First-principles data

| Formula | Space group | Case | Functional | Seebeck coefficient at 900 K (doping 1e+18 per cm³) [μV/K] | Seebeck coefficient at 900 K (doping 1e+19 per cm³) [μV/K] | Seebeck coefficient at 900 K (doping 1e+20 per cm³) [μV/K] | Seebeck coefficient at 900 K (doping 1e+21 per cm³) [μV/K] |
|---|---|---|---|---|---|---|---|
| NaBC$_6$H$_3$F$_5$ | P2$_1$ | positive charge carriers (holes) | r²SCAN+SOC | 820 | 621 | 423 | 223 |
| LaBS$_3$ | Pna2$_1$ | positive charge carriers (holes) | HSE06+SOC | 817 | 619 | 420 | 221 |
| LiBa2GaS4 | P21/m | holes | HSE06+SOC | 676 | 478 | 282 | 108 |
| BaSn$_2$O$_3$ | Imma | electron carriers | HSE06+SOC | -605 | -409 | -218 | -66 |